Simulation summary

With r2SCAN, we obtain for CaAu4P2 (R-3m, rhombohedral) a density of 11.07 g/cm³, a mean distance to the nearest neighbour of 2.625 Å, a lattice constant a of 4.423 Å, a lattice constant c of 23.63 Å and a mean distance from the Au site to its first shell of neighbours of 2.848 Å.
With r2SCAN, we obtain for TaNb (Pmm2) a density of 12.61 g/cm³, a mean distance to the nearest neighbour of 2.858 Å, a lattice constant a of 4.664 Å, a lattice constant b of 4.671 Å and a lattice constant c of 6.619 Å.
With r2SCAN+D3(BJ), we obtain for ScAl4B3N8 (P3m1, trigonal) a density of 3.854 g/cm³, a mean distance to the nearest neighbour of 1.851 Å, a lattice constant a of 2.726 Å, a lattice constant c of 19.91 Å and a mean distance from the Sc site to its 3 nearest neighbours of 2.111 Å.
Calculations on Nb2NiSb (P21/m, monoclinic) with r2SCAN yield a density of 8.791 g/cm³, a mean distance to the nearest neighbour of 2.538 Å, a lattice constant a of 5.592 Å, a lattice constant b of 3.745 Å, a lattice constant c of 6.955 Å and a β of the conventional cell of 108.2 °.
With r2SCAN, we obtain for La3Cu2Cd4 (C2/m, monoclinic) a density of 7.382 g/cm³, a mean distance to the nearest neighbour of 2.905 Å, a lattice constant a of 11.28 Å, a lattice constant b of 4.820 Å, a lattice constant c of 9.126 Å and a β of the conventional cell of 115.8 °.
With r2SCAN+D3(BJ), we obtain for NbPtSSe3 (P3m1) a density of 7.174 g/cm³, a mean distance to the nearest neighbour of 2.515 Å, a lattice constant a of 3.576 Å, a lattice constant c of 11.64 Å and a mean distance from the Nb site to its 6 nearest neighbours of 2.566 Å.
With r2SCAN, we obtain for Y2Bi4O9 (C2/m, monoclinic) a density of 8.266 g/cm³, a mean distance to the nearest neighbour of 2.221 Å, a lattice constant a of 17.97 Å, a lattice constant b of 3.886 Å, a lattice constant c of 6.743 Å and a β of the conventional cell of 98.91 °.
Calculations on Ca3Al3Sn2SbO14 (P321, trigonal) with HSE06 yield a density of 4.391 g/cm³, a mean distance to the nearest neighbour of 1.901 Å, a lattice constant a of 8.223 Å, a lattice constant c of 5.065 Å and a mean distance from the Sb site to its 6 nearest neighbours of 1.995 Å.
With r2SCAN+rVV10, we obtain for V2MoS6 (P-6m2, hexagonal) a density of 3.936 g/cm³, a mean distance to the nearest neighbour of 2.372 Å, a lattice constant a of 3.174 Å, a lattice constant c of 18.87 Å and a mean distance from the S site to its 3 nearest neighbours of 2.372 Å.
With r2SCAN, we obtain for MgCu2GeSe4 (I-4, tetragonal) a density of 4.954 g/cm³, a mean distance to the nearest neighbour of 2.427 Å, a lattice constant a of 5.646 Å, a lattice constant c of 11.35 Å and a mean distance from the Ge site to its 4 nearest neighbours of 2.410 Å.
Calculations on Sc2Cu2Sn (P4/mbm, tetragonal) with r2SCAN yield a density of 6.227 g/cm³, a mean distance to the nearest neighbour of 2.652 Å, a lattice constant a of 7.128 Å, a lattice constant c of 3.523 Å and a mean distance from the Sn site to its 14 nearest neighbours of 3.133 Å.
With r2SCAN, we obtain for Ba2SnOS3 (Immm, orthorhombic) a density of 4.930 g/cm³, a mean distance to the nearest neighbour of 2.581 Å, a lattice constant a of 4.220 Å, a lattice constant b of 5.042 Å, a lattice constant c of 16.00 Å and a mean distance from the Sn site to its 2 nearest neighbours of 2.110 Å.
With r2SCAN, we obtain for Au3AgIn3Sb2 (C222) a density of 9.877 g/cm³, a mean distance to the nearest neighbour of 2.834 Å, a lattice constant a of 6.558 Å, a lattice constant b of 19.66 Å and a lattice constant c of 6.710 Å.
With r2SCAN, we obtain for V3Rh2 (C2/c, monoclinic) a density of 8.834 g/cm³, a mean distance to the nearest neighbour of 2.478 Å, a lattice constant a of 9.343 Å, a lattice constant b of 4.877 Å, a β of the conventional cell of 108.8 ° and a mean distance from the Rh site to its 12 nearest neighbours of 2.690 Å.
Calculations on SrS4 (C2/c, monoclinic) with PBEsol yield a density of 3.342 g/cm³, a mean distance to the nearest neighbour of 2.209 Å, a lattice constant a of 6.054 Å, a lattice constant b of 9.406 Å, a lattice constant c of 7.535 Å and a β of the conventional cell of 90.19 °.
Calculations on Zr4Cr3C2N5 (R3m, rhombohedral) with r2SCAN yield a density of 6.627 g/cm³, a mean distance to the nearest neighbour of 2.198 Å, a lattice constant a of 3.179 Å, a lattice constant c of 52.81 Å and a mean distance from the Zr site to its 6 nearest neighbours of 2.270 Å.
Calculations on CeGa (Pm-3m, cubic) with PBEsol yield a density of 7.594 g/cm³, a mean distance to the nearest neighbour of 3.100 Å, a lattice constant a of 3.580 Å and a shortest distance from Ga to another atom of 3.100 Å.
With PBEsol, we obtain for Zr2VAl3 (R-3m, rhombohedral) (spins alternating (10-11) planes) a density of 5.041 g/cm³ and a mean distance to the nearest neighbour of 2.768 Å.
Calculations on Ba3Sb2Si2 (Immm, orthorhombic) with r2SCAN yield a density of 4.880 g/cm³, a mean distance to the nearest neighbour of 2.985 Å, a lattice constant a of 4.981 Å, a lattice constant b of 5.021 Å, a lattice constant c of 19.37 Å and a mean distance from the Sb site to its 2 nearest neighbours of 2.830 Å.
With PBEsol, we obtain for AmBr3 (P63/m, hexagonal) a density of 7.062 g/cm³, a mean distance to the nearest neighbour of 2.969 Å, a lattice constant a of 7.879 Å, a lattice constant c of 4.223 Å and a mean distance from the Br site to its 11 nearest neighbours of 3.376 Å. In experiments on AmBr3 (orthorhombic, Cmcm), the density is 6.85 g/cm³ (298 K).
With r2SCAN, we obtain for V2O5 (I4/mmm, tetragonal) a density of 3.709 g/cm³, a mean distance to the nearest neighbour of 1.725 Å, a lattice constant a of 19.16 Å, a lattice constant c of 3.547 Å and a mean distance from the V site to its first shell of neighbours of 1.858 Å. As measured, V2O5 (rhombic, Pmmn) has a density of 3.357 g/cm³ (291 K).
Calculations on In4SiS3 (P2/c, monoclinic) with r2SCAN yield a density of 5.485 g/cm³, a mean distance to the nearest neighbour of 2.721 Å, a lattice constant a of 6.786 Å, a lattice constant b of 8.049 Å, a lattice constant c of 6.838 Å and a β of the conventional cell of 108.9 °.
With PBEsol, we obtain for Co3FePdNi3 (P4mm, tetragonal) a density of 9.616 g/cm³, a mean distance to the nearest neighbour of 2.468 Å, a lattice constant a of 2.499 Å, a lattice constant c of 14.24 Å and a mean distance from the Co site to its 12 nearest neighbours of 2.493 Å.
With r2SCAN, we obtain for FeIr8 (I4/mmm, tetragonal) a density of 20.98 g/cm³, a mean distance to the nearest neighbour of 2.695 Å, a lattice constant a of 8.118 Å, a lattice constant c of 3.827 Å and a mean distance from the Fe site to its 12 nearest neighbours of 2.698 Å.